a single Co adatom at a close-packed step of Rh(100) was studied in DFT-PBEsol, where its nearest-neighbor Rh distance at the step foot equals 2.41 Å, its Bader atomic charge at the step foot equals 0.32 e and its absolute value of the Hirshfeld magnetic moment at the step's foot equals 2.06 μB.